Simulation summary

| crystal | space group | experimental value | method | result |
|---|---|---|---|---|
| β-NaFeO2-type lithium thioindate | - | refractive index = 2.0319 (single crystal, at 10000 nm, least principal value, as-grown) | r²SCAN | lowest optical-branch frequency at the BZ center (negative for an imaginary mode) 56.46 cm⁻¹; one-third of the trace of the high-frequency dielectric tensor 4.584; long-wavelength index of refraction (isotropic average) 2.141 |
| trigonal ZnCdSSe | P3m1 | - | PBE | lowest optical-branch frequency at the BZ center (negative for an imaginary mode) 46.91 cm⁻¹ |